GeSb$_{2}$Se$_{4}$, nanosheet, in-plane ε$_{xx}$ = ε$_{yy}$ = -1.6% | vdW-DF-cx (remark: doubtful) | ionisation energy: 4.74 eV
MoSSe, nanosheet | HSE06 hybrid DFT (remark: doubtful) | ionisation energy: 5.69 eV